| Crystal | Symmetry | Case | Functional | Energy relative to the unstrained cell [meV/atom] | Mean in-plane stress, positive in tension [GPa] |
|---|---|---|---|---|---|
| B2 TiZn | Pm3̄m | (001)-plane biaxial strain: +0.8% | WC | 0.537 | 0.777 |